Q: What does r2SCAN+rVV10 give for t-Hf0.5Zr0.5O2:Sm (P42/nmc) with 6.25% Sm on the cation sublattice and 1.56% charge-compensating V_O on the O sublattice (zero stress, one Hf15Zr15Sm2O63 special quasirandom structure (SQS)) (remark: the tetragonal cell is distorted, and is tetragonal only on average)?
A: The crystal volume per cation-sublattice site is 33.77 Å3.

Task: estimate the TASK result for a vacant Si site near the boundary between Si3N4 and a Si(001) substrate (Δz = 3.8 Å into Si from interface 2, site with coordination 4 (all Si)) (remark: one site in one model; includes a wider rearrangement of the stack; the same calculation in HSE06 missed its lab check).
Answer: 0/-1 trap level above the silicon valence band edge 0.49 eV

Task: estimate the GGA-PBEsol result for Mg/W co-substituted Pca2₁ Hf0.5Zr0.5O2 (Mg on 3.12% of cation sites, W on 3.12% of cation sites) (fully relaxed, one Hf15Zr15MgWO64 special quasirandom structure (SQS), single-domain, x_1 along the long axis and x_3 along P, with P referenced to fluorite) (remark: not checked against measurements).
Answer: d33 -2.2 pm/V, d31 -4.0 pm/V, d32 -2.2 pm/V, d15 -3.7 pm/V, d24 8.5 pm/V and d33,f of a substrate-clamped film along the c axis -4.10 pm/V

Task: estimate the ωB97M-V with measured sublimation enthalpies and rev-vdW-DF2's formation energy of the solid result for the reaction TaCl5(g) + 3/2 [AlCl3]2(g) + 7 H2(g) → Al3Ta(s) + 14 HCl(g) (remark: this method missed its lab check).
Answer: ΔH_rxn(298 K) 13.45 eV

Task: estimate the LAK ΔSCF on r2SCAN geometries result for a Zn atom (neighbours O at 1.89, 1.90 and 1.98 Å; nearest metal Ga at 2.71 Å; 2.4 Å from the defect) at an O vacancy (charge +2; the missing O was bonded to 1 Ga and 3 Zn; nearest metals Zn at 1.9 Å, Zn at 2.4 Å, Ga at 2.8 Å, Zn at 3.0 Å and Zn at 3.1 Å) in a-In–Ga–Zn–O with cation ratio In:Ga:Zn = 1:3:6 (remark: not checked against measurements; a learned potential made the glass; without the cell's charged background, about 0.2 eV higher per unit of positive charge).
Answer: Zn 2p BE shift vs. mean Zn BE of the defect-free film 0.47 eV

Task: estimate the r2SCAN+rVV10 result for the etch step (*N)2SiF2 + HF(g) + NH3(g) → (*N)SiF3 + *NH + NH3(g) (HF breaking the Si-N back bond, with NH3 as the proton's relay; once the site has reacted with 1 HF) on amorphous Si3N4 surface bearing 4.3 fluorine atoms and 4.3 NH groups per square nanometer (1.16 nm² slab cell, reaction at the Si with starting bonds of 1.58 and 1.58 Å to F and 1.72 and 1.74 Å to N, of which the 1.72 Å one is cleaved) (remark: not checked against measurements; a lower adsorbed state, with the proton already passed, may exist; one patch of a glass that a learned potential made; one site of one small amorphous model; the surface is metastable, as it has a lower form).
Answer: ΔE_ads of the co-adsorbed reactant pair (negative if favorable) -1.34 eV

Q: What does HSE06-D3(BJ)//r2SCAN+rVV10 give for the reaction Al* + 3 F* + HNMe2(g) → Al vacancy + AlF2(NMe2)(g) + HF(g) at a top Al atom (originally bonded to 3 F and 3 O) on fluorine-passivated α-Al2O3(0001) with 10.2 fluorine atoms per nm² (1.37 nm² supercell with the surface rebuilt) (remark: r2SCAN+rVV10 missed its lab check on which materials etch; the starting site has a lower form; the surface has many rebuilt forms, and lower ones may exist)?
A: The overall energy of reaction per atom etched is 5.37 eV.

Task: estimate the scalar-relativistic r2SCAN result for the isolated neutral Li–Sr diatomic system (most stable electronic state found).
Answer: energy of the next electron configuration found above the lowest at 2 Å separation 0.21 eV, energy of the next electron configuration found above the lowest at 2.2 Å separation 0.44 eV, energy of the next electron configuration found above the lowest at 2.4 Å separation 0.38 eV, energy of the next electron configuration found above the lowest at 2.6 Å separation 0.08 eV, energy of the next electron configuration found above the lowest at 2.8 Å separation 0.16 eV and energy of the next electron configuration found above the lowest at 3 Å separation 0.34 eV